Relaxed structures from a DFT study of the ligand transfer F* + CCl4 → Cl* + CFCl3, which hands Cl to a top Zn atom (originally bonded to 4 F and 1 O) on fluorinated wurtzite ZnO(10-10), with 11.9 F per nm²

They can include metastable forms and reference structures, such as a clean host or a free molecule. Learned potentials proposed many of the starting structures, and made any amorphous part.

A slab (CCl4F32O48Zn64), relaxed in r2SCAN+rVV10 with the first 72 atoms held:
149
Lattice="12.232 0 0 -5.4269 10.9622 0 0 0 30" pbc="T T F"
F 7.604 2.604 6
F 3.189 5.344 6
F -1.225 8.085 6
F 6.592 10.825 6
F 5.708 0.108 6.566
F 1.293 2.848 6.566
F 9.11 5.589 6.566
F 4.696 8.329 6.566
Zn 0.763 1.065 7.164
Zn 8.58 3.806 7.164
Zn 4.166 6.546 7.164
Zn -0.249 9.287 7.164
Zn 6.806 1.475 7.353
Zn 2.391 4.216 7.353
Zn -2.023 6.957 7.353
Zn 5.794 9.697 7.353
O 2.419 0.333 7.753
O 10.237 3.073 7.753
O 5.822 5.814 7.753
O 1.407 8.554 7.753
F 8.484 0.379 7.923
F 4.069 3.119 7.923
F -0.345 5.86 7.923
F 7.472 8.6 7.923
O 11.643 0.29 8.563
Zn 10.093 1.431 8.645
O 7.228 3.031 8.563
Zn 5.678 4.171 8.645
O 2.813 5.771 8.563
Zn 1.264 6.912 8.645
O -1.601 8.512 8.563
Zn -3.151 9.652 8.645
Zn 3.641 1.34 8.679
Zn -0.774 4.081 8.679
Zn 7.043 6.822 8.679
Zn 2.629 9.562 8.679
F 5.519 0.695 8.988
F 1.105 3.436 8.988
F 8.922 6.176 8.988
F 4.507 8.917 8.988
Zn 12.2 0.006 10.413
Zn 7.785 2.747 10.413
Zn 3.371 5.487 10.413
Zn -1.044 8.228 10.413
O 9.46 1.704 10.505
O 5.045 4.444 10.505
O 0.63 7.185 10.505
O -3.784 9.925 10.505
O 3.331 1.725 10.573
O -1.083 4.466 10.573
O 6.734 7.206 10.573
O 2.319 9.947 10.573
Zn 6.114 0.017 10.766
Zn 1.699 2.757 10.766
Zn -2.716 5.498 10.766
Zn 5.102 8.238 10.766
Zn 9.171 0.023 11.44
Zn 10.832 2.724 11.447
Zn 4.756 2.763 11.44
Zn 0.342 5.504 11.44
Zn 6.417 5.465 11.447
Zn -4.073 8.244 11.44
Zn 2.002 8.205 11.447
Zn -2.412 10.946 11.447
O 0.27 1.677 11.48
O 6.446 1.766 11.519
O 8.087 4.417 11.48
O 2.031 4.507 11.519
O -2.384 7.247 11.519
O 3.673 7.158 11.48
O -0.742 9.898 11.48
O 5.433 9.988 11.519
O 2.485 0.294 13.343
O 8.664 0.392 13.304
Zn 0.804 1.329 13.344
O 10.295 3.038 13.343
O 4.251 3.131 13.31
Zn 8.608 4.071 13.35
O 5.884 5.775 13.345
O -0.163 5.872 13.306
Zn 4.199 6.804 13.347
O 1.469 8.513 13.339
O 7.656 8.608 13.31
Zn -0.213 9.546 13.347
Zn 6.985 1.408 13.375
Zn 2.573 4.152 13.376
Zn -1.845 6.887 13.378
Zn 5.978 9.628 13.374
Zn 3.92 1.378 14.05
Zn -0.5 4.12 14.043
Zn 2.905 9.598 14.039
Zn 7.312 6.861 14.062
O 5.552 0.337 14.21
O 1.136 3.083 14.212
O 8.949 5.822 14.219
O 4.539 8.56 14.202
O 11.681 0.336 14.325
O 7.253 3.076 14.333
O 2.849 5.814 14.341
O -1.558 8.55 14.34
Zn 10.002 1.363 14.415
Zn 5.577 4.114 14.433
Zn 1.17 6.85 14.425
Zn -3.234 9.583 14.418
F 3.322 2.058 15.828
F -1.087 4.816 15.821
F 6.7 7.533 15.84
F 2.31 10.265 15.813
Zn 1.436 2.709 16.106
Zn 9.247 5.442 16.117
Zn 4.823 8.194 16.103
Zn 0.435 10.916 16.107
Zn 0.094 0.054 16.173
Zn 7.899 2.781 16.178
Zn 3.464 5.556 16.207
Zn -0.92 8.276 16.199
O 9.444 1.64 16.264
O 5.012 4.409 16.283
O 0.625 7.127 16.277
O -3.795 9.866 16.264
F 5.262 9.978 16.835
F 6.272 1.738 16.871
F 1.84 4.489 16.889
F -2.533 7.213 16.88
O 0.242 1.695 17.064
O 8.044 4.426 17.055
O 3.592 7.223 17.057
O -0.792 9.937 17.056
Zn 9.029 0.089 17.472
Zn 4.604 2.827 17.458
Zn 0.143 5.566 17.457
Zn 8.031 8.317 17.469
Zn 10.801 2.4 17.645
Zn 6.394 5.149 17.667
Zn 1.953 7.938 17.698
Zn -2.446 10.659 17.657
F -0.963 4.178 18.232
F 7.028 6.893 18.249
F 2.44 9.753 18.246
F 3.5 1.478 18.261
F 9.864 1.188 18.826
F 5.435 3.919 18.83
F -3.424 9.464 18.826
Cl 0.76 6.811 19.278
Cl 5.434 9.131 19.908
Cl 4.636 6.337 20.287
F 3.174 8.355 20.742
C 4.458 7.998 20.87
Cl 4.909 8.104 22.569

A slab (CCl4F32O48Zn64), relaxed in r2SCAN+rVV10 with the first 72 atoms held:
149
Lattice="12.232 0 0 -5.4269 10.9622 0 0 0 30" pbc="T T F"
F 7.604 2.604 6
F 3.189 5.344 6
F -1.225 8.085 6
F 6.592 10.825 6
F 5.708 0.108 6.566
F 1.293 2.848 6.566
F 9.11 5.589 6.566
F 4.696 8.329 6.566
Zn 0.763 1.065 7.164
Zn 8.58 3.806 7.164
Zn 4.166 6.546 7.164
Zn -0.249 9.287 7.164
Zn 6.806 1.475 7.353
Zn 2.391 4.216 7.353
Zn -2.023 6.957 7.353
Zn 5.794 9.697 7.353
O 2.419 0.333 7.753
O 10.237 3.073 7.753
O 5.822 5.814 7.753
O 1.407 8.554 7.753
F 8.484 0.379 7.923
F 4.069 3.119 7.923
F -0.345 5.86 7.923
F 7.472 8.6 7.923
O 11.643 0.29 8.563
Zn 10.093 1.431 8.645
O 7.228 3.031 8.563
Zn 5.678 4.171 8.645
O 2.813 5.771 8.563
Zn 1.264 6.912 8.645
O -1.601 8.512 8.563
Zn -3.151 9.652 8.645
Zn 3.641 1.34 8.679
Zn -0.774 4.081 8.679
Zn 7.043 6.822 8.679
Zn 2.629 9.562 8.679
F 5.519 0.695 8.988
F 1.105 3.436 8.988
F 8.922 6.176 8.988
F 4.507 8.917 8.988
Zn 12.2 0.006 10.413
Zn 7.785 2.747 10.413
Zn 3.371 5.487 10.413
Zn -1.044 8.228 10.413
O 9.46 1.704 10.505
O 5.045 4.444 10.505
O 0.63 7.185 10.505
O -3.784 9.925 10.505
O 3.331 1.725 10.573
O -1.083 4.466 10.573
O 6.734 7.206 10.573
O 2.319 9.947 10.573
Zn 6.114 0.017 10.766
Zn 1.699 2.757 10.766
Zn -2.716 5.498 10.766
Zn 5.102 8.238 10.766
Zn 9.171 0.023 11.44
Zn 10.832 2.724 11.447
Zn 4.756 2.763 11.44
Zn 0.342 5.504 11.44
Zn 6.417 5.465 11.447
Zn -4.073 8.244 11.44
Zn 2.002 8.205 11.447
Zn -2.412 10.946 11.447
O 0.27 1.677 11.48
O 6.446 1.766 11.519
O 8.087 4.417 11.48
O 2.031 4.507 11.519
O -2.384 7.247 11.519
O 3.673 7.158 11.48
O -0.742 9.898 11.48
O 5.433 9.988 11.519
O 2.483 0.29 13.346
O 8.667 0.39 13.309
Zn 0.799 1.322 13.346
O 10.301 3.036 13.345
O 4.25 3.128 13.308
Zn 8.618 4.072 13.345
O 5.883 5.775 13.341
O -0.16 5.87 13.309
Zn 4.199 6.808 13.347
O 1.471 8.514 13.344
O 7.655 8.61 13.311
Zn -0.216 9.546 13.347
Zn 6.99 1.414 13.373
Zn 2.573 4.149 13.374
Zn -1.841 6.885 13.373
Zn 5.977 9.629 13.375
Zn -0.494 4.118 14.048
Zn 3.916 1.376 14.054
Zn 7.316 6.858 14.051
Zn 2.902 9.601 14.051
O 5.555 0.341 14.192
O 1.139 3.077 14.21
O 8.955 5.822 14.214
O 4.539 8.562 14.211
O 11.675 0.334 14.335
O 7.264 3.081 14.329
O 2.845 5.815 14.334
O -1.561 8.545 14.336
Zn 9.999 1.367 14.422
Zn 5.582 4.108 14.423
Zn 1.169 6.851 14.428
Zn -3.236 9.582 14.43
F 3.327 2.049 15.837
F -1.082 4.821 15.825
F 6.712 7.504 15.836
F 2.306 10.267 15.833
Zn 1.445 2.695 16.103
Zn 9.254 5.45 16.111
Zn 4.838 8.189 16.106
Zn 0.432 10.938 16.091
Zn 0.08 0.047 16.187
Zn 7.904 2.814 16.181
Zn 3.468 5.538 16.189
Zn -0.917 8.267 16.192
O 9.438 1.654 16.272
O 5.019 4.401 16.268
O 0.633 7.126 16.29
O -3.807 9.863 16.274
F 6.264 1.769 16.818
F 1.844 4.479 16.878
F -2.538 7.217 16.891
F 5.264 9.962 16.879
O -0.814 9.95 16.994
O 0.241 1.697 17.063
O 8.032 4.462 17.06
O 3.628 7.19 17.063
Zn 9.021 0.107 17.481
Zn 4.622 2.841 17.488
Zn 0.163 5.558 17.467
Zn 8.025 8.319 17.482
Zn 6.374 5.203 17.635
Zn 10.808 2.405 17.652
Zn 1.988 7.913 17.691
Zn -2.439 10.66 17.667
F -0.964 4.186 18.239
F 3.522 1.478 18.276
F 6.921 6.968 18.272
F 2.527 9.699 18.267
F 9.862 1.204 18.835
F 5.413 4.005 18.821
F -3.382 9.44 18.834
Cl 0.861 6.754 19.296
F -0.091 10.085 19.704
Cl 6.65 1.284 19.942
C 0.436 10.834 20.683
Cl 1.614 9.863 21.562
Cl 4.555 0.401 21.741
